{"formula": "Pd4NiIn5", "sg": "P4/mmm", "case": "(110) surface, 9.0 Å film", "xc": "PBEsol", "work function φ [eV]": 4.56}